Computed values

## corundum (Al₂O₃), Ca dopant on an Al site next to a N dopant on an O site, charge -1, spin 1/2, about C1 symmetry, nucleus: Al with 5 O at 1.87 to 1.99 Å and 1 N at 1.90 Å, 1.9 Å from the atom with the most spin
PBEsol on HSE06 geometries results
remark: the isotropic part lacks core polarization
isotropic hyperfine parameter a for ²⁷Al: -27.0 MHz
²⁷Al anisotropic hyperfine constant b (A∥ = a + 2b): 1.08 MHz

## w-AlN, C dopant on a N site next to a Mg dopant on an Al site, charge +1, spin 1/2, about C1 symmetry, nucleus: Al with 4 N at 1.87 to 1.99 Å, 3.0 Å from the atom with the most spin
r²SCAN on HSE06 geometries results
remark: this charge is never the stable one; the isotropic part lacks core polarization
isotropic hyperfine parameter a for ²⁷Al: 26.6 MHz
²⁷Al anisotropic hyperfine constant b (A∥ = a + 2b): 2.63 MHz